Computed values

[r2SCAN] rhombohedral SnAu2U [No. 166], As-on-Sn substitution (As_Sn), 1/8 substitution (remark: doubtful: it includes the strain energy of another functional's geometry): ΔE_sub = -1.5 eV
[r2SCAN+D3(BJ)] K2TaNbO6 [Cm], Ti substituting for Nb, 1 in 4 (remark: doubtful: it includes the strain energy of another functional's geometry): ΔE_sub = 1.6 eV